Simulation summary

## ordered Ge0.25Si0.75 in C2, Sb_Ge, 12.5% Sb
PBE results
lattice parameter a: 9.547 Å
unit-cell parameter b: 6.772 Å
c-axis lattice parameter: 6.768 Å
mean distance between the dopant and its 4 nearest neighbours: 2.640 Å
relative change in volume per atom: 1.356 %